r2SCAN meta-GGA run on crystalline InGaZnO4 (R3m) at a substitutional Tl doping level of 3.1×10²¹/cm³ (In-site fraction 25%), crystal with Ga and Zn in separate layers, periodic array of neutral dopants, at the undoped r2SCAN lattice, site symmetry 3m (remark: not checked against measurements) finished: average first-shell distance around thallium = 2.259 angstrom, smallest interatomic separation between Tl and its nearest neighbors (NN) = 2.251 angstrom, longest bond length around Tl = 2.268 angstrom, off-centre displacement of thallium = 0.03 angstrom, mean bond distance between the atom to be replaced and its first neighbours in the perfect host crystal = 2.188 angstrom